Formula & Space group & System & Theory & Remark & Result \\
\hline
ordered Ga0.125Al0.875N & Cm, no. 8 & iron substituting for aluminum, atomically ordered alloy, substitution at the 2a Wyckoff site, 4 neighbouring N atoms, average site–N distance 1.90 Å, atoms exchanged with the pure elements & rev-vdW-DF2 with HSE06 band edges & not checked against measurements & ΔH_f (E_F = E_VBM + E_g/2) 3.99 eV; lowest-formation-energy charge state at midgap 0.00 e \\
Al7BN8 & Cm, no. 8 & sodium in an interstitial position, ordered alloy, chemical potentials referenced to the elemental phases & HSE06 & a lower state may be missing; not checked against measurements & ΔH_f (E_F = E_VBM + E_g/2) 2.96 eV; lowest-formation-energy charge state at midgap 1 e; formation energy at the VBM for charge state +1 0.43 eV; formation energy at the VBM for charge state 0 4.63 eV \\
YAG (Al5O12Y3) & - & tantalum in an interstitial position, chemical potentials referenced to the elemental phases & rev-vdW-DF2 with HSE06 band edges & a lower state may be missing; an unsure finite-size correction; not checked against measurements & ΔH_f (E_F = E_VBM + E_g/2) 4.36 eV; lowest-formation-energy charge state at midgap 4 e \\
zinc-blende ZnSe & F-43m & interstitial C, with the pure elements as reservoirs & r2SCAN with HSE06 band edges & a lower state may be missing; not checked against measurements & ΔH_f (E_F = E_VBM + E_g/2) 5.51 eV; lowest-formation-energy charge state at midgap 0.00 e \\
ZB AsGa & - & zinc substituting for gallium, chemical potentials referenced to the elemental phases & rev-vdW-DF2 with HSE06 band edges & not checked against measurements & ΔH_f (E_F = E_VBM + E_g/2) 0.28 eV; lowest-formation-energy charge state at midgap -1 e \\
ordered In0.125Al0.875N & Cm, no. 8 & chromium substituting for indium, ordered alloy, chemical potentials referenced to the elemental phases & r2SCAN with HSE06 band edges & not checked against measurements & ΔH_f (E_F = E_VBM + E_g/2) -1.10 eV; lowest-formation-energy charge state at midgap 1 e \\
zinc indium gallium oxide (ZnInGaO4) & R3m, no. 160 & tantalum substituting for gallium, chemical potentials referenced to the elemental phases & r2SCAN with HSE06 band edges & not checked against measurements & ΔH_f (E_F = E_VBM + E_g/2) -3.86 eV; lowest-formation-energy charge state at midgap 2 e \\
GeSi3 & P-4m2 & P on Ge's site, an ordered alloy, with the pure elements as reservoirs & rev-vdW-DF2 with HSE06 band edges & not checked against measurements & ΔH_f (E_F = E_VBM + E_g/2) -0.11 eV; lowest-formation-energy charge state at midgap 1 e \\
ferroelectric LiTaO3 & R3c & interstitial Ar, with the pure elements as reservoirs & r2SCAN with HSE06 band edges & a lower state may be missing; the guest may have taken a host atom's site; not checked against measurements & ΔH_f (E_F = E_VBM + E_g/2) 4.83 eV; lowest-formation-energy charge state at midgap 0.00 e \\
monoclinic As2Te3 & - & carbon substituting for arsenic, at the 4i position with 3 Te nearest neighbours, average bond length 2.67 Å, with elemental reservoirs & rev-vdW-DF2 with HSE06 band edges & a lower state may be missing; not checked against measurements & ΔH_f (E_F = E_VBM + E_g/2) 3.55 eV; lowest-formation-energy charge state at midgap 1 e \\
wurtzite CdS & P63mc & Cl on S's site, with the pure elements as reservoirs & r2SCAN+rVV10 with HSE06 band edges & not checked against measurements & ΔH_f (E_F = E_VBM + E_g/2) -0.82 eV; lowest-formation-energy charge state at midgap 1 e \\
zinc-blende BP & - & chromium in an interstitial position, chemical potentials referenced to the elemental phases & r2SCAN with HSE06 band edges & a lower state may be missing; not checked against measurements & ΔH_f (E_F = E_VBM + E_g/2) 4.11 eV; lowest-formation-energy charge state at midgap 0.00 e \\
zinc-blende Ge0.5Si0.5 & - & yttrium substituting for silicon, chemical potentials referenced to the elemental phases & r2SCAN with HSE06 band edges & not converged with the cell's size; not checked against measurements & ΔH_f (E_F = E_VBM + E_g/2) 1.72 eV; lowest-formation-energy charge state at midgap -1 e \\
t-Te & - & tantalum in an interstitial position, chemical potentials referenced to the elemental phases & HSE06 & an unsure finite-size correction; a lower state may be missing; a hybrid suits this metal reservoir poorly; not checked against measurements & ΔH_f (E_F = E_VBM + E_g/2) 1.61 eV; lowest-formation-energy charge state at midgap 2 e; formation energy at the VBM for charge state +3 0.80 eV; formation energy at the VBM for charge state +2 0.89 eV; formation energy at the VBM for charge state 0 1.78 eV; formation energy at the VBM for charge state -1 2.29 eV \\
cubic AlAs & - & lithium in an interstitial position, chemical potentials referenced to the elemental phases & r2SCAN with HSE06 band edges & a lower state may be missing; not checked against measurements & ΔH_f (E_F = E_VBM + E_g/2) -0.50 eV; lowest-formation-energy charge state at midgap 1 e \\
cubic BAs & F-43m & C on As's site, with the pure elements as reservoirs & HSE06 & not checked against measurements & ΔH_f (E_F = E_VBM + E_g/2) 1.77 eV; lowest-formation-energy charge state at midgap -1 e; formation energy at the VBM for charge state -1 2.69 eV \\
rutile O2Ti & - & phosphorus substituting for oxygen, chemical potentials referenced to the elemental phases & r2SCAN with HSE06 band edges & an unsure finite-size correction; not checked against measurements & ΔH_f (E_F = E_VBM + E_g/2) -2.48 eV; lowest-formation-energy charge state at midgap 7 e \\
rutile GeO2 & P4_2/mnm, no. 136 & arsenic in an interstitial position, chemical potentials referenced to the elemental phases & r2SCAN with HSE06 band edges & a lower state may be missing; an unsure finite-size correction; not checked against measurements & ΔH_f (E_F = E_VBM + E_g/2) 4.81 eV; lowest-formation-energy charge state at midgap 3 e \\
zinc-blende AlP & F-43m, no. 216 & sodium substituting for aluminum, chemical potentials referenced to the elemental phases & HSE06 & not checked against measurements & ΔH_f (E_F = E_VBM + E_g/2) 3.81 eV; lowest-formation-energy charge state at midgap -1 e; formation energy at the VBM for charge state +1 3.81 eV; formation energy at the VBM for charge state 0 4.04 eV; formation energy at the VBM for charge state -1 4.96 eV; formation energy at the VBM for charge state -2 6.12 eV \\
h-BN & P63/mmc & Ir on B's site, with the pure elements as reservoirs & rev-vdW-DF2 with HSE06 band edges & not converged with the cell's size; not checked against measurements & ΔH_f (E_F = E_VBM + E_g/2) 8.29 eV; lowest-formation-energy charge state at midgap 0.00 e \\
ordered Hf0.5Zr0.5O2 & P2_1, no. 4 & indium substituting for hafnium, ordered alloy, chemical potentials referenced to the elemental phases & HSE06 & a hybrid suits this metal reservoir poorly; not checked against measurements & ΔH_f (E_F = E_VBM + E_g/2) 6.36 eV; lowest-formation-energy charge state at midgap -1 e; formation energy at the VBM for charge state +1 7.25 eV; formation energy at the VBM for charge state -1 9.23 eV \\
FeSi-type RuSi & P213 & Sb on Si's site, with the pure elements as reservoirs & r2SCAN with HSE06 band edges & an unsure finite-size correction; not checked against measurements & ΔH_f (E_F = E_VBM + E_g/2) 2.34 eV; lowest-formation-energy charge state at midgap 1 e \\
Ta3N5 & Cmcm & Nb on Ta's site, on the 8f site with 6 N neighbours at a mean 2.09 Å, with the pure elements as reservoirs & rev-vdW-DF2 with HSE06 band edges & a lower state may be missing; not checked against measurements & ΔH_f (E_F = E_VBM + E_g/2) 0.48 eV; lowest-formation-energy charge state at midgap 0.00 e \\
yttrium aluminum nitride (YAl3N4) & Cm, no. 8 & cobalt substituting for aluminum, atomically ordered alloy, substitution at the 2a Wyckoff site, 4 neighbouring N atoms, average site–N distance 1.96 Å, atoms exchanged with the pure elements & rev-vdW-DF2 with HSE06 band edges & not checked against measurements & ΔH_f (E_F = E_VBM + E_g/2) 4.34 eV; lowest-formation-energy charge state at midgap 0.00 e \\
beta-Ga2O3 & - & scandium substituting for gallium, at the 4i position with 6 O nearest neighbours, average bond length 2.00 Å, with elemental reservoirs & rev-vdW-DF2 with HSE06 band edges & not checked against measurements & ΔH_f (E_F = E_VBM + E_g/2) -4.03 eV; lowest-formation-energy charge state at midgap 0.00 e \\
α-Al2O3 & R-3c & Pb on Al's site, with the pure elements as reservoirs & rev-vdW-DF2 with HSE06 band edges & not checked against measurements & ΔH_f (E_F = E_VBM + E_g/2) 9.32 eV; lowest-formation-energy charge state at midgap 0.00 e \\
m-HfO2 & - & magnesium substituting for hafnium, chemical potentials referenced to the elemental phases & HSE06 & a hybrid suits this metal reservoir poorly; not checked against measurements & ΔH_f (E_F = E_VBM + E_g/2) 4.53 eV; lowest-formation-energy charge state at midgap -2 e; formation energy at the VBM for charge state 0 7.59 eV; formation energy at the VBM for charge state -2 10.21 eV \\
bixbyite O3Sc2 & - & magnesium in an interstitial position, chemical potentials referenced to the elemental phases & HSE06 & a lower state may be missing; not checked against measurements & ΔH_f (E_F = E_VBM + E_g/2) -0.01 eV; lowest-formation-energy charge state at midgap 2 e; formation energy at the VBM for charge state +2 -5.74 eV; formation energy at the VBM for charge state +1 -0.89 eV; formation energy at the VBM for charge state 0 4.25 eV \\
2H-Se2W & P6_3/mmc, no. 194 & gallium substituting for tungsten, chemical potentials referenced to the elemental phases & rev-vdW-DF2 with HSE06 band edges & not checked against measurements & ΔH_f (E_F = E_VBM + E_g/2) 3.46 eV; lowest-formation-energy charge state at midgap -1 e \\
zinc-blende GaP & F-43m, no. 216 & silicon substituting for gallium, chemical potentials referenced to the elemental phases & r2SCAN with HSE06 band edges & not checked against measurements & ΔH_f (E_F = E_VBM + E_g/2) 1.00 eV; lowest-formation-energy charge state at midgap 1 e \\
monoclinic O2Zr & P2_1/c, no. 14 & selenium substituting for oxygen, 4e site, 3×Zr + 1×O coordination, d_avg = 2.21 Å, μ_i = μ_i(pure element) & rev-vdW-DF2 with HSE06 band edges & not checked against measurements & ΔH_f (E_F = E_VBM + E_g/2) 6.15 eV; lowest-formation-energy charge state at midgap 0.00 e \\
copper oxide (Cu2O) & Pn-3m, no. 224 & bismuth substituting for copper, chemical potentials referenced to the elemental phases & r2SCAN with HSE06 band edges & not converged with the cell's size; not checked against measurements & ΔH_f (E_F = E_VBM + E_g/2) 1.24 eV; lowest-formation-energy charge state at midgap 1 e \\